{"compound": "HfFe6Ga6", "space_group": "Immm", "method": "HSEsol", "DOS near EF (about ±0.4 eV) [states/eV per atom]": 0.329, "spin polarization ratio near the Fermi energy [%]": -19.70, "maximum local spin moment [μ_B]": 2.880}
{"compound": "Ag2Cu3In", "space_group": "Cm", "method": "r2SCAN", "remark": "doubtful: it relaxed to a cell whose proportions differ from the given one's by over 8%", "formation energy per atom [eV/atom]": 0.1}
{"compound": "B1 hafnium(IV) carbide", "system": "F at the C position (FC), 6.25% F", "method": "GAM", "DOS near EF (about ±0.4 eV) [states/eV per atom]": 0.203}
{"compound": "RbFeSe2", "space_group": "C2/c", "system": "neutral Fe vacancy, 32-atom cell, from the pure elements", "method": "LDA", "remark": "doubtful: it includes the strain energy of another functional's geometry", "formation energy [eV]": 2.5}
{"compound": "famatinite Cu3SbS4", "space_group": "I-42m", "system": "Mn at the Cu position (MnCu) (site 1 of 2), 1 in 12", "method": "HSE06", "net magnetic moment of the simulation cell (spin only) [μ_B]": 4.36, "maximum local spin moment [μ_B]": 4.386}
{"compound": "cubic Al6FeY2", "space_group": "Fm-3m", "method": "r2SCAN", "remark": "doubtful", "elastic constant C44 [GPa]": 17.42, "maximum zone-centre vibrational frequency of the computational cell [cm^-1]": 357.4, "maximum local spin moment [μ_B]": 2.133, "orbital part of the moment on the most strongly magnetic element [μ_B]": 0.050, "Poisson's ratio (Hill)": 0.318, "polycrystalline P-wave velocity [km s⁻¹]": 5.797}
{"compound": "Ba2IrPt3Ge4", "space_group": "P-4m2", "system": "Cs substituting for Ba, 1 in 8", "method": "HSE06", "remark": "doubtful: the cells may differ in a second way, such as a distortion that only some of them made, so their differences needn't come from the stated change", "DOS near EF (about ±0.4 eV) [states/eV per atom]": 0.415}
{"compound": "rhombohedral BiAuPd4Mg2 (11-20) surface", "space_group": "R-3m", "system": "6.8 Å film", "method": "PBEsol", "DOS near EF (about ±0.2 eV) [states/eV per atom]": 0.524}
{"compound": "TiNb3", "space_group": "Fm-3m", "method": "PBEsol", "compression modulus [GPa]": 163}
{"compound": "monoclinic Ni4Ir4Zr3Hf", "space_group": "Cm", "method": "PBEsol", "DOS near EF (about ±0.4 eV) [states/eV per atom]": 0.751, "ΔH_mix relative to HfIrNi (Cmcm) and ZrIrNi (Cmcm) [meV/atom]": 0.227}
{"compound": "hexagonal RuLaMg", "space_group": "P-62m", "method": "HSE06", "calculated energy band gap [eV]": 0.0}
{"compound": "Cd6SeTe5", "space_group": "P1", "system": "Br substituting for Se, 1 in 4", "method": "HSE06", "calculated widest gap in the density of states around EF [eV]": 1.308, "calculated electronic gap between occupied and empty levels [eV]": 0.000}
{"compound": "In4P2AsSb", "space_group": "Cm", "system": "neutral P-on-Sb antisite (site 2 of 2), 32-atom cell", "method": "LC-ωPBE", "calculated widest gap in the density of states around EF [eV]": 4.746, "calculated electronic gap between occupied and empty levels [eV]": 4.746}
{"compound": "tetragonal In3PdSc4", "space_group": "P4/mmm", "system": "W at the Sc position (WSc) (12-fold site), 12.5% W", "method": "HISS", "DOS near EF (about ±0.4 eV) [states/eV per atom]": 0.489}
{"compound": "Mg2CdZn2Se5", "space_group": "R3m", "system": "(11-20) surface, 6.2 Å film", "method": "r2SCAN", "γ_surf [J/m2]": 0.5}
{"compound": "RbTl2F7", "space_group": "Cmmm", "system": "(100) surface, 6.9 Å film", "method": "N12", "CBM depth below vacuum [eV]": 6.0}
{"compound": "α-PbO2-type tin(IV) oxide (1 1 0) surface", "system": "3.7 Å film", "method": "HSE06", "average distance from each atom to its closest neighbor [Å]": 1.956, "film thickness (nucleus to nucleus) [Å]": 2.783, "shortest nearest-neighbor distance [Å]": 1.952}
{"compound": "A15 IrMo3", "system": "Li at the Ir position (LiIr), 1 in 8", "method": "r2SCAN", "remark": "doubtful", "ΔE_sub [eV]": 1.5}
{"compound": "rhombohedral MnIn2ZnO6", "space_group": "R3", "system": "Pb at the In position (PbIn) (site 1 of 2), 1 in 8", "method": "HSE06", "calculated widest gap in the density of states around EF [eV]": 1.468, "calculated electronic gap between occupied and empty levels [eV]": 1.084, "net magnetic moment of the simulation cell (spin only) [μ_B]": 11, "maximum local spin moment [μ_B]": 2.779}
{"compound": "Ti2Au", "space_group": "I4/mmm", "method": "r2SCAN", "formation energy per atom [eV/atom]": -0.4}
{"compound": "monoclinic Bi2Ba4O", "space_group": "P2_1/m", "system": "neutral interstitial Cu atom (Cu_i), 28-atom cell", "method": "PBEsol", "calculated widest gap in the density of states around EF [eV]": 0.641, "calculated electronic gap between occupied and empty levels [eV]": 0.000}
{"compound": "rhombohedral cesium dibromoiodate(I) (CsIBr2)", "space_group": "R-3m", "system": "(11-20) slab, 9.6 Å film", "method": "PBEsol", "γ_surf [J/m2]": 0.1}
{"compound": "Ge4S2SeTe", "space_group": "R3m", "method": "PBEsol", "compression modulus [GPa]": 49}
{"compound": "tetragonal Au2PtY", "space_group": "I-4m2", "system": "neutral Au monovacancy (VAu) (site 2 of 2), 36-atom cell", "method": "SOGGA", "DOS near EF (about ±0.4 eV) [states/eV per atom]": 0.349}